Simulation summary

r²SCAN run on rhombohedral potassium sodium bismuth oxide KNaBi2O6 (R3) finished: crystal density = 6.85 g/cm3, crystal binding energy relative to isolated atoms = 3.56 eV per atom
r²SCAN run on tetragonal lutetium copper arsenide LuCuAs2 (P4/nmm) finished: calculated energy band gap = 0.0 eV
RPBE energies in a Boltzmann average over cells with 0 to 3 CO run on Ru3Ge/Ru(0001) under −2% strain at 100 °C finished: θ(CO) = 0.50 ML
r²SCAN+rVV10 run on Na2SnCl6 (P-31m) finished: crystal density = 2.84 g/cm3, E_hull (compound itself excluded from the hull) = 52 meV/atom, crystal binding energy relative to isolated atoms = 3.12 eV per atom
HSE06 run on fourfold-coordinated vacancy adjacent to Sn and Sc in HfO2 at Δμ(O) = −2 eV finished: first-electron trap depth = 2.28 eV, relaxation energy (1st e⁻) = 1.72 eV, correlation energy (U) = -0.568 eV
r²SCAN run on tetragonal copper zinc sulfide CuZnS2 (I-42d), (2 1 1) surface finished: surface energy = 0.6 J m⁻²
DD-r²SCANH with spin-orbit coupling run on orthorhombic Tl6Se2IBr (Pmn21) finished: offset of the lowest direct gap above the band gap computed with DD-r²SCANH = 0.29 eV
r²SCAN run on tetragonal cesium platinum germanide CsPt2Ge2 (I4/mmm) finished: V/N = 25 Å³/atom
VASP (PBEsol with hybrid band edges) run on WSe2, doped with 10^20.6 cm⁻³ Nb, grown at 1100 °C with anion share 0.55 finished: base-10 logarithm of the hole concentration per cm³ = 20.60, log₁₀ solid solubility (cm⁻³) = 20.86, supersaturation (μ − μ_sat) = -0.171 eV
r²SCAN run on LaPtZn (Pnma) finished: crystal density = 10.32 g/cm3, E_hull (compound itself excluded from the hull) = -29 meV/atom, crystal binding energy relative to isolated atoms = 4.66 eV per atom, DOS at the Fermi level = 0.67 per eV per atom
r²SCAN+rVV10 run on rhombohedral K-La-Pt compound KLaPt4 (R-3m) finished: V/N = 20 Å³/atom
r²SCAN+rVV10 run on cubic Ra3SbN (Pm-3m) finished: net magnetic moment μ = 0.0 μB/atom